According to DFT-PBEsol, a sheet of Pt4S4Te3Se has a theoretical Eg of 1.00 eV. At the DFT-PBE level, a (1 1 0)-oriented chalcopyrite zinc silicon phosphide surface in No. 122 (5.7 Å film) shows a conduction band minimum below the vacuum level of 5.14 eV. At the DFT-PBEsol level, TaNb2CN2 in No. 107 shows a formation enthalpy of -1.00 eV/atom. According to PET-MAD-S 1.6+D3(BJ) (machine-learned potential), Ti2HfSi3C6 in No. 8 has an incompressibility of 188 GPa.